anatase-type zirconium dioxide [I4_1/amd, tetragonal], +1.5% strain applied along the [001] axis
functional: PBEsol
lattice parameter a: 3.981 Å
lattice constant c: 10.82 Å
ρ: 4.772 g/cm³
avg. NN distance rNN: 2.064 Å
smallest first-neighbour distance of zirconium: 2.064 Å
distance from zirconium to the furthest atom in its first coordination sphere: 2.161 Å
observed: unstrained ZrO2 (baddeleyite, P21/c): density 5.826 g/cm³